Q: What does r2SCAN on HSE06 geometries give for the complex formed by vanadium at the silicon position and fluorine at the carbon position in 4H-SiC (4H polytype, charge +3, spin 1/2, on the quasi-cubic site of C and the quasi-cubic site of Si, about C1 symmetry, nucleus: Si with 4 C at 1.86 to 1.90 Å, 3.23 Å from the atom with the most spin)?
A: The net spin on the atom (in its Voronoi cell) is 0.006 electrons.

Q: What does r2SCAN on HSE06 geometries give for the complex formed by yttrium at the zirconium position and tantalum at the hafnium position in ordered Hf0.5Zr0.5O2 [Pc] (polar orthorhombic phase, Hf and Zr in alternate (001) planes, charge +1, spin 1/2, about C1 symmetry, nucleus: Ta with 7 O at 1.92 to 2.26 Å, part of the defect, 4.84 Å from the atom with the most spin) (remark: a lower, rearranged state exists)?
A: The net spin on the atom (in its Voronoi cell) is 0.000 electrons.

Q: What does DD-PBE0 on HSE06 geometries give for the complex formed by strontium at the hafnium position and silicon at the hafnium position in monoclinic HfO2 (charge -1, spin 1/2, about C1 symmetry, nucleus: Sr with 7 O at 2.27 to 2.61 Å, part of the defect, 4.41 Å from the atom with the most spin) (remark: this charge is never the stable one)?
A: The net spin on the atom (in its Voronoi cell) is 0.005 electrons.

Task: estimate the HSE06 result for Ge on Si's site next to Se on Si's site in diamond cubic Si [Fd-3m] (charge +1, spin 1/2, about C3v symmetry, nucleus: Si with 4 Si at 2.36 Å, 8.13 Å from the atom with the most spin, mean of 6 alike) (remark: probably depends on the cell's size).
Answer: net spin on the atom (in its Voronoi cell) 0.005 electrons, net s spin on the atom (in its PAW sphere) 0.001 electrons and net p spin on the atom (in its PAW sphere) 0.001 electrons

Task: estimate the r2SCAN on HSE06 geometries result for Be on Al's site next to C on N's site in wurtzite AlN [P63mc] (charge +1, spin 1/2, about Cs symmetry, nucleus: C with 1 N at 1.53 Å, 1 Be at 1.85 Å and 3 Al at 1.94 to 2.23 Å, part of the defect and with the most spin) (remark: this charge is never the stable one).
Answer: net spin on the atom (in its Voronoi cell) 0.563 electrons

Task: estimate the DD-PBE0 on HSE06 geometries result for the complex formed by hydrogen in an interstitial position and zinc at the gallium position in 3C-GaP (charge -1, spin 1/2, about Cs symmetry, nucleus: P with 1 H at 1.51 Å, 3 Ga at 2.34 to 2.58 Å and 1 Zn at 2.42 Å, 2.58 Å from the atom with the most spin) (remark: this charge is never the stable one).
Answer: net spin on the atom (in its Voronoi cell) 0.100 electrons

Q: What does r2SCAN on HSE06 geometries give for nickel at the aluminum position in α-Al2O3 (charge -2, spin 1/2, about C1 symmetry, nucleus: Ni with 4 O at 1.97 to 2.24 Å, part of the defect and with the most spin)?
A: The net spin on the atom (in its Voronoi cell) is 0.933 electrons.

Q: What does PBEsol on HSE06 geometries give for the complex formed by hafnium at the silicon position and aluminum at the silicon position in α-quartz SiO2 (charge 0, spin 1/2, about C1 symmetry, nucleus: Si with 4 O at 1.60 to 1.62 Å, 4.75 Å from the atom with the most spin) (remark: HSE06, which gave the structure, may spread the hole too far)?
A: The net spin on the atom (in its Voronoi cell) is 0.000 electrons.

Q: What does HSE06 give for Sc on Sn's site in rutile SnO2 [P42/mnm] (charge +1, spin 1, about C2v symmetry, nucleus: Sn with 6 O at 2.00 to 2.18 Å, 2.18 Å from the atom with the most spin, mean of 2 alike)?
A: The net spin on the atom (in its Voronoi cell) is -0.006 electrons, the net s spin on the atom (in its PAW sphere) is -0.003 electrons, the net p spin on the atom (in its PAW sphere) is -0.006 electrons, the net d spin on the atom (in its PAW sphere) is -0.003 electrons and the net f spin on the atom (in its PAW sphere) is 0.001 electrons.

Q: What does HSE06 give for Al on Zr's site next to Cl on O's site in monoclinic ZrO2 [P21/c] (charge -1, spin 1/2, on the O site with 3 Zr at a mean 2.09 Å, about C1 symmetry, nucleus: Zr with 7 O at 2.05 to 2.31 Å, 5.65 Å from the atom with the most spin)?
A: The net spin on the atom (in its Voronoi cell) is 0.007 electrons, the net s spin on the atom (in its PAW sphere) is 0.002 electrons and the net d spin on the atom (in its PAW sphere) is 0.005 electrons.

Q: What does DD-PBE0 on HSE06 geometries give for titanium in an interstitial position in zinc-blende GaAs [F-43m] (charge +2, spin 1, about C3v symmetry, nucleus: Ti with 4 Ga at 2.66 to 2.71 Å and 6 As at 2.79 to 2.87 Å, part of the defect and with the most spin)?
A: The net spin on the atom (in its Voronoi cell) is 1.530 electrons.

Q: What does HSE06 give for selenium at the silicon position in zinc-blende Si0.5Ge0.5 (an ordered alloy, charge +1, spin 1/2, about Td symmetry, nucleus: Si with 4 Ge at 2.38 to 2.40 Å, 2.38 Å from the atom with the most spin, mean of 12 alike)?
A: The net spin on the atom (in its Voronoi cell) is 0.009 electrons, the net s spin on the atom (in its PAW sphere) is -0.001 electrons, the net p spin on the atom (in its PAW sphere) is -0.001 electrons and the net d spin on the atom (in its PAW sphere) is 0.002 electrons.